First-principles data

We ran MACE-MPA-0+D3(BJ) (machine-learned potential) on a sheet of WSTe (space group Cm) (1 layer) and found that its cleavage energy is 0.6 J/m².

When nitrogen-site oxygen (O_N) (site 6 of 8) in Ge₃Si₃N₈ (space group Pm) (with 6.25% oxygen) is calculated with GGA-PBEsol, the lattice constant a is 7.884 Å, the lattice constant b is 3.008 Å, the lattice constant c is 7.943 Å, the mean distance from the doped site to its 3 nearest neighbours is 1.888 Å and the change in volume per atom is 1.289 %.

When Si4GeC3 (space group P3m1) is calculated with GGA-PBEsol (remark: doubtful: the cell and its end members may not have kept one structure), the energy of mixing from SiC and SiGe in the P63mc structure is 235.1 meV/atom.

When CSi₅N₈ (space group I4̄) is calculated with r²SCAN, the calculated widest gap near the Fermi level is 2.711 eV and the calculated gap between filled and empty levels is 2.711 eV.

When IrPtO4 (space group P-421m) is calculated with MACE-MPA-0 (machine-learned potential), the volume is 11 Å³ per atom.

We ran LDA on the neutral sulfur vacancy (V_S) (site 4 of 5) in W₂Mo₂S₅Se₃ (space group P3m1) (36-atom supercell) and found that its calculated widest gap near the Fermi level is 0.249 eV and its calculated gap between filled and empty levels is 0.249 eV.

We ran GGA-PBE on a (001) film of palladium (~10 Å thick, outermost Pd replaced by Cu) and found that its density of states within about 0.2 eV of the Fermi level is 1.157 states/eV per atom.

We ran GGA-PBEsol on W2Mo3 (space group Fmmm) and found that its density of states within about 0.2 eV of the Fermi level is 0.543 states/eV per atom.

When a neutral Ge-on-Sn antisite (next to 3 S and 3 Se) in a sheet of Sn2GeS2Se4 (27-atom cell) is calculated with GGA-PBEsol, the calculated widest gap near the Fermi level is 0.307 eV and the calculated gap between filled and empty levels is 0.307 eV.

When InAlS₃ (space group R3c) is calculated with SevenNet-0 (machine-learned potential), the bulk modulus is 76 GPa.

We ran rVV10 on a sheet of SnGeBi₄S₈ (space group C2/m) (2 monolayers) and found that its ionization potential is 6.1 eV.

When a sheet of InGaSe₂ is calculated with GGA-PBEsol (remark: doubtful), the electron affinity is 4.2 eV.

When the (010) surface of cerussite (PbCO3) (space group Pnma) (10.3 Å film) is calculated with GGA-PBE (remark: doubtful: it includes the strain energy of another functional's geometry), the surface energy is 0.3 J/m².

We ran r²SCAN on Li₄PbSe₂I₂ (space group P4/mmm) and found that its calculated widest gap near the Fermi level is 1.200 eV and its calculated gap between filled and empty levels is 1.200 eV.

When InGaN2 (space group Pmn21) is calculated with GGA-PBE, the volume is 14 Å³ per atom.

When Sr₄As₂O (space group I4/mmm) is calculated with SevenNet-0 (machine-learned potential), the formation energy is -1.6 eV per atom.

We ran GGA-PBEsol on a (010)-oriented monoclinic yttrium niobate surface (slab thickness = 10.9 Å) and found that its electron affinity is 3.7 eV.

When a sheet of HfZrS₄ (space group C2/m) (layer number N = 1) is calculated with HSE06@PBE, the electron affinity is 4.9 eV.

When a (010)-oriented GeSiO₄ surface (space group Cmmm) (slab thickness = 12.3 Å) is calculated with PBE+D3 (remark: doubtful: it includes the strain energy of another functional's geometry), the surface energy is 1.2 J/m².

When Al₂InGaTe₄ (space group I222) is calculated with r²SCAN, the formation energy is -0.3 eV per atom.

We ran r²SCAN+rVV10 on a sheet of Y₂Bi₂Se₃Te₃ (space group Cm) (2 monolayers) (remark: doubtful) and found that its ionization potential is 3.9 eV.

When a sheet of Bi3SbO2S4 is calculated with HSE06+D3(BJ) (remark: doubtful), the electron affinity is 3.3 eV.

We ran HSEsol on Ti2Cl3I2Br (space group Pm) and found that its largest spin moment on one atom is 0.000 μB.

We ran GGA-PBE on HfPb2Si3N8 (space group Pm) and found that its calculated band gap is 0.5 eV.